Crystal, Symmetry, Theory, Remark, E_form [eV per atom], expt.
KLi2Sb, Fm-3m, r2SCAN, -, -0.64, -
Li4AgAu3S4, C2/m, PBEsol, -, -0.71, -
In4GeSb2Te, I-42m, r2SCAN, -, -0.24, -
V2ZrN3, P4/nmm, PBEsol, -, -1.31, -
CdTlFI2, P21/m, rVV10, -, -1.30, -
Zr2C, P-3m1, BEEF-vdW, -, -0.63, -
ScKO2, P63/mmc, PBEsol, -, -2.86, -
VTi2C2Si, P3m1, r2SCAN+SOC, -, -0.85, -
In7As5Sb2, I-4m2, PET-OMat-S (machine-learned potential), -, -0.19, -
Pd2B, C2/m, r2SCAN, -, -0.17, -
VO2, P63mc, HSE06+D3(BJ), -, -2.30, V2O4 (P21/c): formation enthalpy = -342 kcal/mol (298 K)
ZrTi3Ge2, I4mm, HSE06, doubtful: it includes the strain energy of another functional's geometry, -0.69, -
NbZr5C2N4, P-6m2, HSE06, doubtful: it includes the strain energy of another functional's geometry, -1.37, -
FeGa2Se4, I-42m, LDA, doubtful: it includes the strain energy of another functional's geometry, -0.36, -
Tl3SbS3, Cm, PBEsol, -, 0.04, -
La3Sn, Pm-3m, PBEsol, -, -0.53, -